Computed values

formula	space group	case	method	remark	result
amorphous Si$_{3}$N$_{4}$ with 4.3 NH$_{2}$ and 4.3 NH per 100 Å² of surface	-	reaction N-H* + Hf(MeCp)2Me(OMe) → N-Hf(MeCp)2Me* + MeOH (Hf(MeCp)2Me(OMe) = methoxo(methyl)bis(methylcyclopentadienyl)hafnium) at a full inhibitor layer of acetic acid (bound by AcOH + NH2* → C2H3O2* + NH3; 4.3 per nm²), 1.16 nm² cell	optB88-vdW//r2SCAN+rVV10	not checked against measurements; a spectator ligand has slipped on or left its metal; its edge-sharing tetrahedra may be unusually reactive; one patch of a glass that a learned potential made; the slab has a lower form	transition-state energy (relative to the separated reactants) 1.32 eV; activation barrier (from the adsorbed state) 2.43 eV; shift of the transition-state energy by the inhibitor (inhibited less uninhibited surface, each at its best site) 1.55 eV; reaction energy (from the separated reactants to the adsorbed products) 0.91 eV; reaction energy (from the separated reactants to the separated products) 1.75 eV
Mo(110)-(2×1) with 0.5 ML of O in threefold hollow sites	-	surface Mo atom (bonded to 2 O and 10 Mo, and to O of the adsorbate; 1.1 Å below the adsorbate-free surface's top heavy atom) beside intact adsorbed benzaldehyde, coverage 0.89 per nm²	r2SCAN ΔSCF on r2SCAN+rVV10 geometries	its lab check passed, but had no case like this	core-level Mo 3d5/2 binding energy (from the Fermi level, calibrated to one measured line) 228.39 eV; core-level Mo 3d5/2 binding-energy shift (relative to the substrate's own line) 0.50 eV; initial-state part of the Mo 3d5/2 shift (relative to the substrate's own line) 0.58 eV; final-state (screening) part of the Mo 3d5/2 shift (relative to the substrate's own line) -0.08 eV
bare Rh(111) slab	-	Cl atom (bonded to Si, and to Rh of the surface) of intact adsorbed SiCl2, coverage 1.01 per nm²	r2SCAN ΔSCF on r2SCAN+rVV10 geometries	not checked against measurements; at best metastable, as a reacted form is lower	core-level Cl 2p3/2 binding-energy shift (relative to Cl bonded to Si in gaseous SiCl2, after adding the adsorbate-free surface's work function) -2.25 eV; initial-state part of the Cl 2p3/2 shift (relative to Cl bonded to Si in gaseous SiCl2, after adding the adsorbate-free surface's work function) 0.63 eV; final-state (screening) part of the Cl 2p3/2 shift (relative to Cl bonded to Si in gaseous SiCl2, after adding the adsorbate-free surface's work function) -2.88 eV
rock-salt TiC	Fm-3m	B migration by the interstitial mechanism, path: the lowest for long-range travel	r²SCAN	not checked against measurements	migration barrier 1.33 eV; migration volume (positive if pressure raises the barrier) 3.6 Å³; slope of the migration barrier with tensile biaxial strain in the (001) plane (minimum over orientations) -185 meV/%; slope of the migration barrier with tensile biaxial strain in the (001) plane (maximum over orientations) -40 meV/%; slope of the migration barrier with tensile strain under uniaxial stress along [100] (minimum over orientations) -74 meV/%; slope of the migration barrier with tensile strain under uniaxial stress along [100] (maximum over orientations) 42 meV/%
hafnium(IV) oxide	Pca2$_{1}$, #29	O vacancy paired with a N-on-O substitution, in the lowest form on its migration path	HSE06	a rival form or path lies close; not checked against measurements	relaxation volume (charge -1, Fermi level at the valence band top) 0.5 Å³; relaxation volume (charge -1, Fermi level at the conduction band bottom) -0.9 Å³
gaseous HfEtCl2	-	name: dichloro(ethyl)hafnium	binary-encounter-Bethe (BEB) theory on Hartree-Fock orbitals with an ωB97M-V threshold	not checked against measurements; Hartree-Fock's electronic state may differ from DFT's	total electron-impact ionization cross section at 8 eV 0.0687 Å²; total electron-impact ionization cross section at 10 eV 0.372 Å²; total electron-impact ionization cross section at 12 eV 0.800 Å²; total electron-impact ionization cross section at 15 eV 2.49 Å²; total electron-impact ionization cross section at 20 eV 6.42 Å²; total electron-impact ionization cross section at 30 eV 11.4 Å²
gaseous Ca(allyl)⁺	-	singlet, cation of: (allyl)calcium	ωB97X-D3(BJ)	-	shortest Ca-C distance (center to ligand) 2.400 Å; longest Ca-C distance (center to ligand) 2.474 Å
bare W(110)	-	MoF6 adsorbed on a full inhibitor layer of butanethiol (bound by BuSH → C4H9* + S* + ½ H2; 2.7 per nm²), less one molecule per cell,, 1.48 nm² cell	r2SCAN+rVV10	-	shortest distance from the molecule's F to the surface's W 2.07 Å; height of the precursor's Mo above the undisturbed layer's top heavy atom -1.0 Å; net Bader charge of the adsorbed molecule -1.60 e
the gas-phase dissociative ionization e⁻ + W(tBu)Cl5 → W(tBu)Cl4 + Cl⁺ + 2 e⁻	-	-	r2SCAN-D4//ωB97X-D3(BJ)	not checked against measurements	thermochemical threshold energy at 0 K 15.15 eV
gaseous dichlorodioxomolybdenum (MoO2Cl2)	-	Cl atom (bonded to Mo; one of 2 alike), isolated molecule	RPBE ΔSCF on r2SCAN+rVV10 geometries	its lab check passed, but lacked some of these elements	core-level Cl 2p3/2 binding energy (from the vacuum level, calibrated to one measured line) 206.42 eV; core-level Cl 2p3/2 binding-energy shift (relative to Cl bonded to H in gaseous HCl) -0.96 eV
diamond cubic Si	Fd-3m	Au on Si's site next to N on Si's site, charge -1, spin 1/2, about Cs symmetry, nucleus: N with 3 Si at 1.84 Å, part of the defect, 3.07 Å from the atom with the most spin	DD-PBE0 on HSE06 geometries	-	isotropic ¹⁴N hyperfine coupling a 0.30 MHz; axial ¹⁴N hyperfine coupling b (A∥ = a + 2b) 0.32 MHz; quadrupole coupling eQVzz/h of ¹⁴N -3.09 MHz; net spin on the atom (in its Voronoi cell) 0.007 electrons
oxygen-deficient Al-doped rutile TiO$_{2}$ (2 Ti-site Al and 1 O vacancy in 16 f.u.)	-	lowest arrangement found, (101) film at 0% biaxial strain, space group Cm, the ideal rutile cell's axes	PBEsol	not checked against measurements; functionals give different space groups; for one orientation of the dopants; the cell is polar, so this may be a frozen ferroelectric's response; undoped rutile TiO2 comes out much too soft; includes local shifts around the defects	ionic polarization from formal charges 10.4 μC/cm²